Calculated properties

| Compound | Symmetry | System | Theory | Remark | Result |
|---|---|---|---|---|---|
| kotulskite (PdTe) | P63/mmc | dilute Mn solute | r²SCAN | it replaces Pd | heat of solution at saturation 0.39 eV; change of volume 3.6 Å³ per solute atom; solute moment 4.1 μB |
| Ru3IrO8 | Immm | dilute Sn solute | r²SCAN | it replaces Ru | heat of solution at saturation 0.67 eV; change of volume 5.8 Å³ per solute atom |
| RuIr3O8 | Immm, No. 71 | dilute Ta dopant | r²SCAN | it replaces Ir | heat of solution at saturation 0.77 eV; change of volume 3.9 Å³ per solute atom |
| Mg2Pt | I4/mcm | dilute Al solute | r²SCAN | it replaces Mg | heat of solution at saturation 0.56 eV; change of volume -4.5 Å³ per solute atom |
| TiTaC2 | P4/mmm | dilute P solute | r²SCAN | it replaces C | heat of solution at saturation 1.94 eV; change of volume 9.6 Å³ per solute atom |
| Ti8CN7 | Fm-3m, No. 225 | dilute Co dopant | r²SCAN | it replaces Ti | heat of solution at saturation 1.57 eV; change of volume -0.6 Å³ per solute atom; solute moment 2.0 μB |
| TmCuGe | P63/mmc, No. 194 | dilute Sc dopant | r²SCAN | it replaces Tm | heat of solution at saturation 0.25 eV; change of volume -4.2 Å³ per solute atom |
| V8N | P42/mnm | dilute Al solute | r²SCAN | it replaces V | heat of solution at saturation 0.55 eV; change of volume 1.5 Å³ per solute atom |